| crystal | symmetry | case | method | remark | result | experimental value |
|---|---|---|---|---|---|---|
| Zn2HgMgTe4 | P-4m2 | -1.5% strain applied along the [100] axis | PBE | - | length of lattice vector c 12.94 Å; mass per unit volume 5.573 g/cm³; mean nearest-neighbor separation 2.723 Å; shortest Zn–neighbor distance in the first coordination shell 2.681 Å; longest Zn bond length in the first coordination shell 2.702 Å; mean transverse strain ε_trans 0.439 % | - |
| AgCaGe | P-62m | (0001) in-plane biaxial strain of +1% | r2SCAN | - | volume per atom 21.7 Å³/atom | - |
| CoFe | Cmm2 | - | WC | - | D(EF) 0.984 states/eV per atom; near-EF spin polarization -67.26 %; largest on-site spin moment 2.560 Bohr magnetons | Fe0.5Co0.5 (alloy): ordered moment 2.9 μB (for Fe, neutron diffraction) |
| SnS | - | 2D sheet | HSE03 | - | valence band maximum below the vacuum level 4.67 eV | - |
| Ti3Nb3Al2C4 | P-3m1 | - | PET-OMat-S (machine-learned potential) | - | formation energy per atom -0.70 eV per atom | - |
| 2H-WSe2 | P63/mmc | +2.4% biaxial strain in the (0001) plane | PBE+D3(BJ) | - | lattice parameter a 3.359 Å; length of lattice vector c 12.68 Å; mass per unit volume 9.162 g/cm³; mean nearest-neighbor separation 2.551 Å; shortest W–neighbor distance in the first coordination shell 2.551 Å; longest W bond length in the first coordination shell 2.551 Å | unstrained WSe2 (hexagonal, P63/mmc): a = 3.28, c = 12.98 Å, density 9.2 g/cm³ (298 K) |
| VTiHf2O8 | C2/m | (001) in-plane biaxial strain of -2.4% | PBEsol | - | net magnetic moment μ 0.08 μB per atom | - |
| SnTaTe4 | P-6m2 | +3% [11-20]/[0001] shear strain | rev-vdW-DF2 | - | theoretical band gap 0.00 eV | - |
| HfF2I2 | Cmmm | - | PBE+D3(BJ) | - | hole effective mass (harmonic mean over directions) 0.757 m₀ | - |
| TiNbO4 | Imm2 | - | PBEsol | doubtful | volume per atom 18.0 Å³/atom | - |
| MgTe3 | P-421m | (001) in-plane biaxial strain of -2% | PET-MAD-S 1.6 (machine-learned potential) | - | volume per atom 34.0 Å³/atom | - |
| fcc Ru | - | - | PBE | - | elastic modulus C44 252.5 GPa; νH 0.250; isotropic aggregate VP 6.893 km/s; speed of sound (shear waves, polycrystal) 3.978 km/s; Debye temperature (elastic) 547.2 K | Ru (P63/mmc): longitudinal speed of sound 6530 m/s, or 6.53 km/s; Ru (hcp, P63/mmc): Poisson's ratio 0.25, transverse speed of sound 3740 m/s; Ru (hexagonal, P63/mmc): Debye temperature 600 K (approximate) |